Calculated properties

DD-PBE0 on HSE06 geometries predicts that substitutional C on the O site (C$_\text{O}$) in baddeleyite (ZrO$_2$) (charge +2, spin 1, on the O site with 3 Zr at a mean 2.09 Å, about C1 symmetry, nucleus: Zr with 6 O at 2.03 to 2.19 Å and 1 C at 2.40 Å, 2.4 Å from the atom with the most spin) (remark: this charge is never the stable one; the ground state is unsure; the isotropic part is numerically unsure by about 3 MHz; the isotropic part lacks core polarization) has an a$_{iso}$(⁹¹Zr) of 8.23 MHz.